DFT results

Calculations on a Cl atom (bonded to Ir of the surface) of reacted MoCl5 (split into Cl4Mo (on Ir and O) and Cl (on Ir)) on Ir(111) with a quarter monolayer of O adsorbed at fcc hollows in a (2×2) pattern (adsorption density 0.98 nm⁻²) with r2SCAN+rVV10 (remark: other products may be lower) yield an adsorbate–surface Cl–Ir bond length of 2.29 Å and a height above the topmost non-hydrogen atom of the adsorbate-free surface of 1.1 Å.